DFT results

rhombohedral double perovskite Ba₂BiTaO₆, zirconium substituting for tantalum, 1 out of 4 by r²SCAN-L (remark: doubtful: it includes the strain energy of another functional's geometry) -> substitution energy E_sub 0.61 eV
MgCd7S8 [P3m1], Hg substituting for Cd (site 2 of 3), 1 in 14 by r²SCAN-L (remark: doubtful: it includes the strain energy of another functional's geometry) -> substitution energy E_sub 1.28 eV
In₃AlAsSb₃ [Pmm2, #25], cadmium substituting for aluminum, 1 out of 4 by AM05 (remark: doubtful: it includes the strain energy of another functional's geometry) -> substitution energy E_sub 0.46 eV
Ca2Pt2In3Ga [Cm], Ta substituting for Ca (next to 3 Ga, 7 In and 3 Pt), 1 in 8 by PET-OMAD-S (machine-learned potential) -> substitution energy E_sub 2.81 eV
MgLaCuGa [F-43m], Pb substituting for Mg, 1 in 8 by HSE06 (remark: doubtful: it includes the strain energy of another functional's geometry) -> substitution energy E_sub 0.20 eV
KInO2 [R-3m], Si substituting for In, 1 in 7 by HSE06 (remark: doubtful: it includes the strain energy of another functional's geometry) -> substitution energy E_sub -0.12 eV
Si₈Ge₃Sn₅ [P1, #1], arsenic substituting for tin (next to 1 Ge and 3 Si), 1 out of 10 by PBEsol (remark: doubtful: it includes the strain energy of another functional's geometry) -> substitution energy E_sub 0.31 eV
Ni₅Al₃ [Cmmm, #65], zinc substituting for nickel (next to 4 Al and 8 Ni), 1 out of 20 by PBEsol -> substitution energy E_sub 0.38 eV
VWGeSi₃ [Amm2, #38], hafnium substituting for tungsten, 1 out of 6 by r²SCAN+rVV10 -> substitution energy E_sub 0.29 eV
Na2Li2CaBi2 [R-3m], Si substituting for Bi, 1 in 8 by rev-vdW-DF2 (remark: doubtful: it includes the strain energy of another functional's geometry) -> substitution energy E_sub 1.83 eV
Co₂Ge [P4/nmm, #129], indium substituting for germanium, 1 out of 8 by PET-OMat-S (machine-learned potential) -> substitution energy E_sub 1.22 eV
GdTl₉Te₆ [I4/m, #87], zinc substituting for thallium (9-fold site), 1 out of 18 by HSE06 (remark: doubtful: it includes the strain energy of another functional's geometry) -> substitution energy E_sub 0.96 eV
Hg2Zn4S3Se3 [P1], Cl substituting for S (site 2 of 3), 1 in 6 by PBEsol -> substitution energy E_sub 0.54 eV
M-type GdTaO₄ [C2/c, #15], bismuth substituting for tantalum, 1 out of 4 by PBEsol -> substitution energy E_sub 7.65 eV
CaSO₄ [P6₄22, #181], vanadium substituting for sulfur, 1 out of 6 by r2SCAN -> substitution energy E_sub -0.31 eV
Ba₂Nb₅O₉ [P4/mmm, #123], lutetium substituting for barium, 1 out of 4 by r²SCAN+SOC -> substitution energy E_sub 2.32 eV
CoPdGe₂Si₂ [R3m, #160], tin substituting for silicon (4-fold site), 1 out of 8 by SevenNet-0 (machine-learned potential) -> substitution energy E_sub 0.09 eV
Hf2ZrTiSe8 [P2/m], V substituting for Hf, 1 in 6 by MACE-MPA-0+D3(BJ) (machine-learned potential) -> substitution energy E_sub 2.33 eV
Fr4TlF5 [I4], Cl substituting for F (5-fold site), 1 in 15 by r²SCAN+rVV10 -> substitution energy E_sub 1.79 eV
Zr₄C₂TeSe [P6̄m2, #187], hafnium substituting for zirconium (site 1 of 2), 1 out of 16 by r²SCAN+SOC (remark: doubtful: it includes the strain energy of another functional's geometry) -> substitution energy E_sub 0.19 eV
stannite Cu2HgGeS4 [I-42m], Cd substituting for Cu, 1 in 8 by r2SCAN -> substitution energy E_sub 0.39 eV
Cu2ZnSnSe4 [I-42m], Zr substituting for Sn, 1 in 5 by HSE06 -> substitution energy E_sub -2.25 eV
Pt3Si [C2/m], Au substituting for Pt (site 1 of 3), 1 in 24 by GAM (remark: doubtful: it includes the strain energy of another functional's geometry) -> substitution energy E_sub 1.14 eV
SrHfO₃ [Cmcm, #63], rubidium substituting for strontium (4-fold site), 1 out of 8 by vdW-DF-C09 (remark: doubtful: it includes the strain energy of another functional's geometry) -> substitution energy E_sub 4.69 eV
Sn6CGe5 [P1], P substituting for Ge (site 5 of 5), 1 in 10 by AM05 (remark: doubtful: it includes the strain energy of another functional's geometry) -> substitution energy E_sub 0.09 eV
La2Ni3IrSn4 [C222], Al substituting for Sn (site 2 of 3), 1 in 12 by PET-OMAD-S (machine-learned potential) -> substitution energy E_sub 0.00 eV
MgCu2SiS4 [Pmn21], Mo substituting for Mg, 1 in 4 by AM05 (remark: doubtful: it includes the strain energy of another functional's geometry) -> substitution energy E_sub 4.37 eV
Bi₂InS₄I [C2/m, #12], chlorine substituting for sulfur (next to 1 Bi and 2 In), 1 out of 24 by SevenNet-l3i5 (machine-learned potential) -> substitution energy E_sub -0.67 eV
Ti₂CoCu₃Al₂ [Pm, #6], mercury substituting for aluminum (5-fold site), 1 out of 8 by HSE06 (remark: doubtful: the cell isn't fully relaxed) -> substitution energy E_sub 1.18 eV
Hg6SSe2Te3 [P1], Sb substituting for Te (site 1 of 3), 1 in 9 by PET-OMat-S (machine-learned potential) -> substitution energy E_sub 0.85 eV
PbSnSeTe [R3̄m, #166], phosphorus substituting for tellurium (next to 6 Sn), 1 out of 8 by PBEsol (remark: doubtful) -> substitution energy E_sub 0.95 eV
Zn2SnSe4 [I-42m], Ti substituting for Sn, 1 in 5 by LDA (remark: doubtful: it includes the strain energy of another functional's geometry) -> substitution energy E_sub -1.48 eV